| Compound | Case | Theory | Remark | ΔE‡ relative to the separated reactants [eV] |
|---|---|---|---|---|
| a-SiO2 (4.1 OH/nm²) | reaction O-H* + Hf(NEtMe)4 → O-Hf(NEtMe)3* + HNEtMe (Hf(NEtMe)4 = tetrakis(ethylmethylamido)hafnium) at a full inhibitor layer of trimethoxy(propyl)silane (bound by Si(nPr)(OMe)3 + H* → SiC5H13O2* + CH4O; 2.8 per nm²), less one molecule per cell,, 1.45 nm² cell | optB88-vdW//r²SCAN+rVV10 | not checked against measurements; from a constrained structure, not a true saddle; one patch of a glass that a learned potential made; the slab has a lower form | -1.47 |